Rh growth on Rh(111) by thermal ALD with alternating pulses of Rh(Cp)(COD) and O₃, doses: 10 Pa for 2 s then 100 Pa for 10 s, with 5 s purges, cod: 1,5-cyclooctadiene by a mean-field microkinetic model on optB88-vdW//rev-vdW-DF2 (worse than guessing on published processes) (remark: this model missed its lab check; the model has no sink for the precursor's carbon, so any that stays limits growth) → onset temperature of the ALD window in a scan from 50 to 400 °C 250 °C
thermal ALD of Ru on Ru(0001) from Ru(CH3)Cp(CO)2, then O3, then H2, doses: 10 Pa for 2 s then 100 Pa for 10 s then 100 Pa for 10 s, with 5 s purges by a mean-field microkinetic model on optB88-vdW//rev-vdW-DF2 (worse than guessing on published processes) (remark: this model missed its lab check; the model has no sink for the precursor's carbon, so any that stays limits growth) → onset temperature of the ALD window in a scan from 50 to 400 °C 250 °C
thermal atomic layer deposition of Mo on Mo(110) using Mo(CH₂CHCH₂)₄, O₂ and NH₃, pulsed in that order, doses: 10 Pa for 2 s then 100 Pa for 10 s then 100 Pa for 10 s, with 5 s purges by a mean-field microkinetic model on RPBE//rev-vdW-DF2 (worse than guessing on published processes) (remark: this model missed its lab check; the precursor already loosens a ligand as it lands; the model has no sink for the precursor's carbon, so any that stays limits growth; saturation is unsure, as dense layers rebuild the surface) → onset temperature of the ALD window in a scan from 50 to 400 °C 350 °C
Ir thermal ALD on Ir(111) with IrCl(CO)₃ as the precursor and O₃ as the co-reactant, doses: 10 Pa for 2 s then 100 Pa for 10 s, with 5 s purges by a mean-field microkinetic model on r2SCAN+rVV10//rev-vdW-DF2 (worse than guessing on published processes) (remark: this model missed its lab check; the model has no sink for the precursor's carbon, so any that stays limits growth; saturation is unsure, as dense layers rebuild the surface; near this end, may be a numerical spike; near this end, growth may be false, as it's under a layer whose volatility is assumed) → onset temperature of the ALD window in a scan from 50 to 400 °C 225 °C